DFT results

Bi2 Ru1 Sn6 (space group P6̄2m); r2SCAN+rVV10; resistivity times mean free path along worst axis: 24.5 ×10⁻¹⁶ Ω m²